HSE06 on r2SCAN+rVV10 geometries predicts that Ruddlesden-Popper-type Sr4Ti3O10 with lead substituting for 1 of the strontium atoms in 2 formula units (stress-free, space group P1) (remark: not checked against measurements) has a calculated band gap of 2.58 eV.

HSE06 on r2SCAN+rVV10 geometries gives polar orthorhombic (Pca21) Hf0.5Zr0.5O2 with La on 12.5% of the cation sites and compensating vacancies on 3.12% of the O sites ((111) film at 0% biaxial strain, one quasi-random Hf14Zr14La4O62 cell, uniform polarization reversal with oxygen crossing the cation planes, through Pbcm) (remark: includes an atom's hop to another site) a calculated band gap (at the transition state) of 4.50 eV.

DFT (PBEsol) predicts that zinc blende GaN with Dy on 4.17% of the cation sites (stress-free, one quasi-random Ga46Dy2N48 cell) (remark: the same calculation in HSE06 missed its lab check; 4f levels left out) has a calculated band gap (counting any defect levels) of 1.75 eV.

rev-vdW-DF2 gives the MgCl2 (top)/ZrS2 (bottom) bilayer with antiparallel alignment and AbC AcB stacking (sites lettered from the bottom, anions in capitals, strained to a common lattice) (remark: not checked against measurements) a calculated band gap of 1.08 eV.

HSE06 on r2SCAN+rVV10 geometries gives zb-Al0.75Sc0.25N with 4.17% P on the anion sublattice (stress-free, one quasi-random Al36Sc12P2N46 cell) (remark: this method missed its lab check) a calculated band gap (counting any defect levels) of 3.24 eV.

rev-vdW-DF2 with spin-orbit coupling gives a parallel bilayer of GaSe-type AlS on GaS in AbbA CaaC stacking (sites lettered from the bottom, anions in capitals, strained to a common lattice) (remark: not checked against measurements) a calculated band gap of 1.83 eV.

HSE06 on r2SCAN+rVV10 geometries predicts that zinc blende BeO with Zn on 33.3% of the cation sites (stress-free, one quasi-random Be32Zn16O48 cell) (remark: this method missed its lab check) has a calculated band gap (counting any defect levels) of 5.24 eV.

HSE06 on r2SCAN+rVV10 geometries gives non-polar orthorhombic (Pbcn) Hf0.5Zr0.5O2 with Se on 6.25% of the anion sites (stress-free, one quasi-random Hf16Zr16O60Se4 cell) (remark: not checked against measurements) a calculated band gap (counting any defect levels) of 3.64 eV.

DFT (PBEsol) predicts that BaZrO3 (perovskite, 8 f.u.) with Al-for-Zr substitution (×1) and interstitial H (×1) (lowest arrangement found, stress-free, space group P1) (remark: not checked against measurements) has a calculated band gap of 3.10 eV.

HSE06 on r2SCAN+rVV10 geometries gives polar orthorhombic (Pca21) HfO2 with Lu on 6.25% of the cation sites and compensating vacancies on 1.56% of the O sites ((111) film at -2% biaxial strain, one quasi-random Hf30Lu2O63 cell, lowest unconstrained path found for polarization reversal in 32 formula units) a calculated band gap (at the transition state) of 5.52 eV.

DFT (PBEsol) gives antipolar orthorhombic HfO2 (space group Pbca) in which lanthanum substitutes for 6.25% of the cations and hydrogen for 3.12% of the anions (stress-free, one quasi-random Hf30La2O62H2 cell) (remark: not checked against measurements) a calculated band gap (counting any defect levels) of 4.01 eV.

HSE06 on r2SCAN+rVV10 geometries predicts that AlN, layered hexagonal, buckling suppressed by constraint, cation-site dopants Ca (8.33%) and Hf (8.33%) (clamped to the wurtzite phase's (0001) plane at -1% biaxial strain, one quasi-random Al40Ca4Hf4N48 cell) (remark: this method missed its lab check) has a calculated band gap (counting any defect levels) of 2.99 eV.